Simulation summary

Formula  System  Functional  Remark  Result
hydroxylated m-ZrO₂(001) with 7.5 bridging OH/nm²  band of the bend of OH bonded to two Zr (mixed with the rock of CH3 bonded to Si; the lower in wavenumber of 2 such; 3 modes per cell) at the reacting site after the step O-H* + SiMe3(NMe2) → O-SiMe3* + HNMe2, cell area 1.1 nm²  rev-vdW-DF2  such values missed their lab check in r2SCAN+rVV10; the product may have lower forms; less sure, as it couples to atoms that were held  mean harmonic wavenumber weighted by IR intensity 637 cm-1
atomic oxygen incorporated interstitially just below the (10-11)-oriented Ru surface  weakest-bound O at 4.5 atoms/nm² (3/cell), most stable site at 2.15–4.3 Å depth, others still adsorbed  rev-vdW-DF2  -  perpendicular height of oxygen measured from the outermost atoms of the clean surface -3.51 angstrom; nearest O–Ru separation 1.89 angstrom; nearest-neighbor O–O distance between this atom and the rest of the layer 5.77 angstrom; atoms-in-molecules (AIM) charge of oxygen -0.92 e
amorphous indium-gallium oxide (1:5 In:Ga)  12 O atoms (those within 4 Å of the defect) at interstitial H (charge -1; as H on metal; nearest metals Ga at 1.5 Å, In at 2.2 Å, Ga at 2.7 Å, Ga at 3.1 Å and Ga at 3.2 Å)  r²SCAN  not checked against measurements; a learned potential made the glass; usually not the lowest form at this charge; without the cell's charged background, about 0.2 eV higher per unit of positive charge  average defect-induced change in the initial-state O 1s binding energy of the same atoms -0.17 eV
CH₃CH(CH₃)NCHCH₃ on Al-terminated NiAl(100)  -  detailed balance with unit sticking on rev-vdW-DF2  this method missed its lab check on binding energies  log10(k_des/s⁻¹) at 200 °C -6.6; log10(k_des/s⁻¹) at 300 °C -2.2; log10(k_des/s⁻¹) at 400 °C 0.8
asymmetric CSL boundary of fcc Ir with an O interstitial, Σ75, 52.2°, (3 -4 0)/(2 -11 10)  site 120 of 132, sorted from most to least stable with an ML potential, 0.9 solute atoms nm⁻²  PBEsol + Landauer transport  the same calculation in r2SCAN missed its lab check on pure metals' clean boundaries  solute-induced increase in specific grain boundary resistance 0.054 fΩ m²; specific resistance (resistance × area) 0.626 fΩ m²; electron reflection coefficient R (mean), (3 -4 0) side incidence 56.5 %; electron reflection coefficient R (mean), (2 -11 10) side incidence 55.8 %; area-normalized Landauer conductance 0.8964 ×10¹⁵ S/m²
N vacancy with added OH near the interface of Si3N4 on the polar faces of GaN  interface 1 (Si₃N₄ on Ga-polar GaN(0001)), 1.4 Å into the GaN  TASK  one site in one model; the passivant doesn't stay bonded at the defect; includes a wider rearrangement of the stack; the same calculation in HSE06 missed its lab check  energy of the +2/0 transition level relative to the valence-band edge of GaN 1.38 eV
shorted wurtzite-Al₀.₆₇Sc₀.₃₃N (0001) capacitor with Pt(111) as the lower and Pd(111) as the upper electrode  8 cation planes thick, ordered alloy with zigzag chains of the rarer cation, fcc Pt and fcc Pd strained to fit the film, abrupt single-domain model, polarized toward the top interface, planes counted from the interface that the polarization points away from  r²SCAN+rVV10  not checked against measurements  N(EF) in cation plane 7 0.011 per eV per cation; N(EF) in cation plane 8 0.018 per eV per cation
SiO₂ on Si₀.₇₅Ge₀.₂₅(001) strained to the silicon lattice  Si dangling bond (backed by two Si and one Ge, a centre of the Pb family) near the interface, 0.9 Å into the Si0.75Ge0.25 from interface 1, total charge 0, reaction: Si• + H2S → Si-SH + H  HISS  one path at one site in one model; the bonds that change differ from those named; the released atom ends up bonded, not free; an end point may not be fully relaxed; not checked against measurements  activation barrier in the forward direction 0.55 eV; barrier height for the reverse reaction 1.03 eV; reaction energy (negative = exothermic) -0.48 eV
a free-standing (001) film of 6 cation layers cut from monoclinic (P21/c) HfO2  2×1 cell, bare, doped with 2 Nd for Hf and 1 O vacancy per 53 Å² cell, dopants in the second cation layer  r²SCAN+rVV10  not checked against measurements  average change in bond vectors upon doping, cation layer 1 counted from the surface near the dopants 0.47 angstrom; average change in bond vectors upon doping, cation layer 2 counted from the surface near the dopants 0.55 angstrom; average change in bond vectors upon doping, cation layer 3 counted from the surface near the dopants 0.15 angstrom; average change in bond vectors upon doping, cation layer 4 counted from the surface near the dopants 0.05 angstrom; average change in bond vectors upon doping, cation layer 5 counted from the surface near the dopants 0.02 angstrom; average change in bond vectors upon doping, cation layer 6 counted from the surface near the dopants 0.01 angstrom
amorphous GeSe  reaction Ge-Ge + H2S → Ge-SH + H-Ge of one molecule with one Ge-Ge bond, lowest found in a search over such bonds  r²SCAN+rVV10  this method missed its lab check on reaction energies; a learned potential made the glass  ΔE_rxn (vs. free molecule + empty glass, negative = favourable) 0.40 eV
gaseous [NbF5]2  name: niobium pentafluoride dimer  G0W0@ωB97X-D3(BJ)//ωB97X-D3(BJ)  not checked against measurements  binding energy of occupied level 13 counted down from the HOMO, degenerate levels counted once 37.2 eV; binding energy of occupied level 14 counted down from the HOMO, degenerate levels counted once 38.1 eV
pristine NiO(100) surface  reaction Ni* + 2 HCl(g) + pyridine(g) → Ni vacancy holding 2 H + NiCl2(py)(g) (py = pyridine) at a top Ni atom (originally bonded to 5 O), 1.38 nm² surface cell  r²SCAN+rVV10  not checked against measurements  overall reaction energy, normalized per atom removed -0.79 eV
amorphous phase of In-Ga-Zn-O with 2:1:1 cation stoichiometry  O atom (bonded to 1 In, 2 Ga and 1 Zn; 3.08 Å from the defect) at interstitial H (charge +1; as a hydroxyl; nearest metals Ga at 2.3 Å, In at 2.6 Å, In at 2.8 Å, Ga at 3.1 Å and In at 3.2 Å)  LAK on r²SCAN geometries  such values missed their lab check; a learned potential made the glass; includes a lasting rearrangement of the glass  C_Q(¹⁷O) -3.04 MHz
rock salt Zn0.67Mg0.33O with Sc on 8.33% of the cation sites and compensating vacancies on 4.17% of the cation sites  stress-free, one quasi-random Zn26Mg16Sc4O48 cell  HSE06 on r²SCAN+rVV10 geometries  the same calculation in r2SCAN+rVV10 missed its lab check  energy referenced to the wurtzite polymorph 25.4 meV per formula unit
a shorted capacitor of polar (Pca21) Hf0.5Zr0.5O2 (001) between Mo(110) electrodes  8 cation planes thick, ordered alloy, bcc Mo strained to fit the film, abrupt single-domain model, polarization counted from cubic fluorite, with Ru in place of the metal of the electrode's first plane at its top interface, polarized away from the top interface, at the interface that the polarization points toward  r²SCAN+rVV10  not checked against measurements; the film reconstructed here  number of contacts per unit area between film O and electrode Mo atoms 11.4 per nm²; shortest O(film)–Mo(electrode) distance 2.10 angstrom; mean contact distance d(O_film–Mo_electrode) 2.17 angstrom; number of contacts per unit area between film Hf and electrode Mo atoms 13.9 per nm²; shortest Hf(film)–Mo(electrode) distance 2.79 angstrom; mean contact distance d(Hf_film–Mo_electrode) 3.29 angstrom
SiH₂Cl₂ adsorbed on Si-terminated Mo₃Si(110) precovered with 5.9 I per nm²  surface cell area 1.35 nm²  rev-vdW-DF2  an adsorbed state may be short-lived  net Bader charge of the adsorbate -0.02 e; ΔΦ_ads -0.17 eV; highest unscaled harmonic adsorbate frequency ω_max 2215 cm-1